Calculated properties

- CdPb2S3(001) surface (space group Immm), d_slab = 6.1 Å: DFT-HSE06 valence band maximum below the vacuum level 4.60 eV
- IrLaP2Ru(100) surface (space group P4/nmm), d_slab = 8.4 Å: r2SCAN+SOC mean density of states in a window of roughly ±0.2 eV centred on E_F 0.554 states/eV per atom
- Co4Mn(110) surface (space group I4/m), d_slab = 3.9 Å: DFT-PBEsol theoretical band-gap energy 0.00 eV
- C3Ta2TiV (space group R3m), nitrogen at the carbon position (N(C)) (next to 3 Ta and 3 V), 1 out of 12: DFT-HSE06 (remark: doubtful: the average over energy may be far from the value at the Fermi level itself, and can even change the other way) mean density of states in a window of roughly ±0.4 eV centred on E_F 0.391 states/eV per atom
- W2RhCo (space group I4/mmm): BEEF-vdW mean density of states in a window of roughly ±0.4 eV centred on E_F 0.625 states/eV per atom
- AlN2SiTi4 (space group P-6m2), neutral vacant aluminum site (Va(Al)), supercell size: 32 atoms: DFT-r2SCAN average displacement of first-nearest-neighbor atoms away from the defect site -0.005 Å, maximum host-atom displacement Δr_max 0.047 Å
- BaMo6Te8 (space group R-3), neutral vacant tellurium site (Va(Te)) (4-fold site), 30-atom supercell, referenced to the pure elements: DFT-HSE06 (remark: doubtful: it includes the strain energy of another functional's geometry) defect formation enthalpy ΔH_f 2.79 eV
- La6ZnGa5 (space group Immm): PET-MAD-S 1.6 (machine-learned potential) E_f -0.56 eV per atom
- ordered Mg0.5Hg0.25Zn0.25Te(11-20) surface (space group P3m1), d_slab = 11.2 Å: PET-MAD-S 1.6 (machine-learned potential) surface energy γ 0.27 J m-2
- Cu2Mg4Zn(0001) surface (space group R-3m), d_slab = 7.0 Å: DFT-HSE06 (remark: doubtful) mean density of states in a window of roughly ±0.2 eV centred on E_F 0.330 states/eV per atom
- melilite-type Be2O7SiY2(100) surface, d_slab = 3.6 Å: r2SCAN+D3(BJ) valence band maximum below the vacuum level 6.24 eV
- C2N3VZr4 (space group Imm2), neutral vacant carbon site (Va(C)) (site 1 of 2), supercell size: 30 atoms: DFT-r2SCAN mean density of states in a window of roughly ±0.4 eV centred on E_F 0.355 states/eV per atom